RPBE at r2SCAN's lattice predicts that C on Si's site next to Hf on Si's site in β-Si3N4 (P63/m) (charge -1, C1 but nearly Cs symmetry) has a shortest C–N bond length at the defect of 1.380 angstrom.

r2SCAN+rVV10 gives a C atom (bonded to 2 N, and to Si of the surface) of intact adsorbed 1,3-dimethylimidazol-2-ylidene on surface of dried amorphous SiO2, with exposed Si atoms under strain and 1.4 free OH per square nanometre (adsorption density 0.69 nm⁻²) (remark: one small patch, and a learned potential made the glass; the surface is metastable, as it has a lower form) a d_C-N of 1.35 angstrom, a C–Si bond length to the surface of 1.91 angstrom and a z coordinate relative to the highest non-hydrogen atom of the slab without adsorbate of 0.3 angstrom.

r2SCAN+rVV10 gives a C atom (bonded to N and 3 C; one of 2 alike) of intact adsorbed SiH2(NHtBu)2 on hydroxylated m-HfO2(-111) with terminal and bridging OH coverages of 2.3 and 2.3 nm⁻² (adsorption density 0.76 nm⁻²) a d_C-N of 1.50 angstrom, a shortest C–C bond of 1.52 angstrom, a longest C–C bond length of 1.54 angstrom and a z coordinate relative to the highest non-hydrogen atom of the slab without adsorbate of 1.8 angstrom.